Calculated properties

1. gallium phosphide, Te-Cd pair (Te_P–Cd_Ga), charge 0, atom: Te with 3 Ga at 2.60 Å and 1 Cd at 2.78 Å, part of the defect: r²SCAN Bader charge of Te (ground state) -0.49 e
2. cadmium telluride, Te-on-Cd antisite, charge 0, atom: Te with 3 Cd at 2.76 Å, 2.8 Å from the defect: r²SCAN Bader charge of Te (ground state) -0.55 e, change in the Bader charge of Te (from the perfect crystal) 0.05 e